DFT results

- InCoF6 [R-3], neutral Co-on-In antisite, 32-atom cell: r²SCAN+rVV10 (remark: doubtful: the cells may differ in a second way, such as a distortion that only some of them made, so their differences needn't come from the stated change) density of states within about 0.4 eV of the Fermi energy 0.211 states/eV per atom
- Pt4Sc5Zn(101) [P4/mmm, No. 123], 13.0 Å film: r2SCAN surface energy γ 1.8 J/m²
- YRhAu2 [I4/mmm], (100) surface, 6.0 Å film: r²SCAN+SOC electron work function 4.2 eV
- Ba2InO6W [Fm-3m, No. 225], neutral O vacancy, 30-atom cell, from the pure elements: HSE06 (remark: doubtful: it includes the strain energy of another functional's geometry) E_f 3.8 eV